Within DFT (r2SCAN), Ca interstitial at the perfect screw (0°) dislocation in cubic Si (Fd-3m, no. 227) (Burgers vector 1/2⟨110⟩, line along ⟨110⟩, core structure: glide set, reconstructed with a double period, one defect per 15.4 Å of line) is found to have a shortest interatomic distance to Ca at the core in charge state +1 of 2.83 angstrom, a Loewdin partial charge of the calcium atom at the dislocation core, for overall defect charge +1 of 1.74 e, a Hirshfeld magnetic moment of Ca at the dislocation core in charge state +1 of 0.07 μ_B, a lowest-energy site to core center distance (q = +1) of 1.4 angstrom and an excess Voronoi volume of its most stable site in the clean dislocation core, for charge state +1 of 4.7 %.